Calculated properties

Within r2SCAN ΔSCF, an O atom (of a hydroxyl; neighbours Ga at 2.15 Å (which has 3 O), In at 2.30 Å (5 O), In at 2.40 Å (6 O); H at 0.973 Å; 0.97 Å from the defect) at interstitial H (charge -1; as a hydroxyl; nearest metals In at 2.5 Å, Ga at 2.6 Å, Ga at 2.7 Å, In at 2.8 Å and Ga at 2.9 Å) in amorphous-phase InGaZnO$_{4}$ (remark: a learned potential made the glass; metals trap two of the electrons, and in HSE06 such forms are almost never as stable as charge +1; without the cell's charged background, about 0.2 eV higher per unit of positive charge) is found to have an oxygen 1s core-level binding energy minus its mean value in the film without defects of 1.62 eV. Chromium replacing zinc in zinc telluride was studied in r2SCAN+rVV10, where its nearest-neighbour Cr–Te distance, charge state +1 equals 2.66 Å, its off-center displacement of Cr (charge state +1) equals 0.04 Å, its nearest-neighbour Cr–Te distance, charge state 0 equals 2.68 Å, its off-center displacement of Cr (charge state 0) equals 0.01 Å, its nearest-neighbour Cr–Te distance, charge state -1 equals 2.69 Å and its off-center displacement of Cr (charge state -1) equals 0.03 Å. Bismuth replacing tungsten in 2H-tungsten diselenide was studied in r2SCAN+rVV10 with HSE06 band edges (remark: a lower state may be missing; this method missed its lab check on levels), where its zero-phonon line for electron capture in charge state 0 equals 0.96 eV, its reorganization energy for electron capture by the q = 0 defect equals 0.03 eV and its photoluminescence linewidth at 300 K for recombination of a conduction-band electron with the defect in charge state 0 equals 0.09 eV. an N dangling bond (backed by three Ga) near the interface of SiO$_{2}$ on the polar faces of Al$_{0.25}$Ga$_{0.75}$N (0.9 Å into the Al0.25Ga0.75N from interface 2, the N face, (000-1), of Al0.25Ga0.75N against SiO2, total charge 0, reaction: N• + H2 → N-H + H) was studied in DFT-r2SCAN (remark: one path at one site in one model; a route with other bond changes is lower; a higher saddle may be missing; not checked against measurements), where its E$_{TS}$ − E(DB⁰) − E(H$_{2}$, gas) equals 1.08 eV.